Calculated properties

SrAu2SiTe4 (I222, #23) | r²SCAN shifted to the HSE06 gap with spin–orbit coupling | refractive index along the a axis at 589 nm: 4.16 | n (E ∥ b, λ = 589 nm): 3.34 | real part of the refractive index for E ∥ c at 589 nm: 3.72
lammerite-β (Cu3(AsO4)2) (P21/c) | r²SCAN shifted to the HSE06 gap | refractive index (589 nm, 12° from c): 1.93 | n (E ∥ b, λ = 589 nm): 1.95 | refractive index at 589 nm in a direction 15° from the a axis: 2.03; vs expt.: Cu3(AsO4)2 (lammerite, P21/c): refractive index 1.9 (at 589 nm)
Ac2SnBr8 (C2/m, #12) | r²SCAN+rVV10 shifted to the HSE06 gap | refractive index (589 nm, 38° from c): 2.04 | refractive index at 589 nm in a direction 38° from the a axis: 2.17 | n (E ∥ b, λ = 589 nm): 2.18
AcV3(BO3)4 (R3, #146) | r²SCAN+U shifted to the HSE06 gap | index of refraction at 589 nm for light polarized perpendicular to the c-axis: 1.95 | real part of the refractive index for E ∥ c at 589 nm: 1.87
Li14Mn2S9 (P-3) | r²SCAN shifted to the HSE06 gap | index of refraction at 589 nm for light polarized perpendicular to the c-axis: 2.01 | real part of the refractive index for E ∥ c at 589 nm: 2.00
ZnSbO2Cl (P21/m) | r²SCAN+rVV10 shifted to the HSE06 gap | refractive index at 589 nm in a direction 30° from the a axis: 2.09 | n (E ∥ b, λ = 589 nm): 2.18 | refractive index (589 nm, 24° from c): 2.22
Mg2CrO2(BO3) (Pbam, #55) | r²SCAN+U shifted to the HSE06 gap | refractive index along the a axis at 589 nm: 1.82 | n (E ∥ b, λ = 589 nm): 1.79 | real part of the refractive index for E ∥ c at 589 nm: 1.85
K4Tl3ScO8 (R-3m, #166) | r²SCAN shifted to the HSE06 gap | index of refraction at 589 nm for light polarized perpendicular to the c-axis: 2.21 | real part of the refractive index for E ∥ c at 589 nm: 2.03
Gd2MoO6 (C2/c) | r²SCAN shifted to the HSE06 gap | n (E ∥ b, λ = 589 nm): 2.17 | real part of the refractive index for E ∥ c at 589 nm: 2.23 | RI (589 nm, ⊥ bc plane): 2.27
HgCd2Se2S (Cmc2_1, #36) | r²SCAN+rVV10 shifted to the HSE06 gap | refractive index along the a axis at 589 nm: 2.71 | n (E ∥ b, λ = 589 nm): 2.69 | real part of the refractive index for E ∥ c at 589 nm: 2.72
AgPO2F2 (C2/c, #15) | r²SCAN shifted to the HSE06 gap | n (E ∥ b, λ = 589 nm): 1.54 | refractive index along the a axis at 589 nm: 1.55 | index of refraction at 589 nm for light polarized perpendicular to the ab-plane: 1.57
Fr2NaAlP2 (Ibam) | r²SCAN+rVV10 shifted to the HSE06 gap | refractive index along the a axis at 589 nm: 2.98 | n (E ∥ b, λ = 589 nm): 2.86 | real part of the refractive index for E ∥ c at 589 nm: 3.03
WSb2O6 (Aea2, #41) | r²SCAN shifted to the HSE06 gap | refractive index along the a axis at 589 nm: 2.36 | n (E ∥ b, λ = 589 nm): 2.53 | real part of the refractive index for E ∥ c at 589 nm: 2.39; vs expt.: WSb2O6 (tungstibite, P21212): refractive index 2.58 (single crystal, at 589 nm, greatest principal value)
Ba3Y2O6 (Pbam, #55) | r²SCAN shifted to the HSE06 gap | refractive index along the a axis at 589 nm: 1.99 | n (E ∥ b, λ = 589 nm): 1.97 | real part of the refractive index for E ∥ c at 589 nm: 1.99
Pb3Po2I2 (C2/m, #12) | r²SCAN+rVV10 shifted to the HSE06 gap | refractive index (589 nm, 24° from c): 3.86 | n (E ∥ b, λ = 589 nm): 5.85 | refractive index at 589 nm in a direction 15° from the a axis: 6.10
Na2LiSrBr5 (Cmc2_1, #36) | r²SCAN+rVV10 shifted to the HSE06 gap | refractive index along the a axis at 589 nm: 1.75 | n (E ∥ b, λ = 589 nm): 1.74 | real part of the refractive index for E ∥ c at 589 nm: 1.74